Simulation summary

Q: What does DFT-PBE give for Ca4BiSbO (space group No. 107) (remark: doubtful: it includes the strain energy of another functional's geometry)?
A: The ΔEf is -1.6 eV atom⁻¹.

Q: What does DFT-PBE give for Hg2BiCl (space group No. 160)?
A: The ΔEf is -0.2 eV atom⁻¹.

Q: What does DFT (LDA) give for AuCu3Sn4 (space group Pmma) (remark: doubtful: it includes the strain energy of another functional's geometry)?
A: The ΔEf is -0.1 eV atom⁻¹.

Task: estimate the DFT-PBEsol result for TlInZr2O6 (space group Amm2).
Answer: ΔEf -2.3 eV atom⁻¹

Task: estimate the DFT-PBEsol result for CoNiCuAl (space group No. 216) (remark: not the ground state).
Answer: ΔEf -0.2 eV atom⁻¹

Q: What does DFT (LDA) give for ZrTa2C3 (space group No. 12) (C2/m ordered phase)?
A: The ΔEf is -0.9 eV atom⁻¹.

Task: estimate the PET-OMAD-S (machine-learned potential) result for MgCd3S2Te2 (space group No. 156).
Answer: ΔEf -0.6 eV atom⁻¹

Q: What does DFT-PBE give for RuCoSi4 (space group No. 166) (remark: doubtful: it includes the strain energy of another functional's geometry)?
A: The ΔEf is -0.3 eV atom⁻¹.

Task: estimate the DFT-PBEsol result for HfZrTi2O8 (space group No. 8).
Answer: ΔEf -3.3 eV atom⁻¹

Task: estimate the DFT (r2SCAN) result for WRu3 (space group R-3m).
Answer: ΔEf 0.4 eV atom⁻¹

Q: What does SevenNet-0 (machine-learned potential) give for NaHg3O2 (space group Pmma) (remark: doubtful: it includes the strain energy of another functional's geometry)?
A: The ΔEf is -0.4 eV atom⁻¹.

Q: What does DFT-PBE give for TaSiC2 (space group No. 156) (remark: doubtful: it includes the strain energy of another functional's geometry)?
A: The ΔEf is 0.0 eV atom⁻¹.

Q: What does rev-vdW-DF2 give for Sc2Se2Te (space group R-3m)?
A: The ΔEf is -1.5 eV atom⁻¹.

Q: What does DFT-PBEsol give for Sc3TaO7 (space group C2221)?
A: The ΔEf is -3.4 eV atom⁻¹.

Task: estimate the DFT (LDA) result for VCr2N3 (space group No. 187).
Answer: ΔEf -1.2 eV atom⁻¹

Q: What does SevenNet-l3i5 (machine-learned potential) give for CsSbP2 (space group No. 227)?
A: The ΔEf is 0.4 eV atom⁻¹.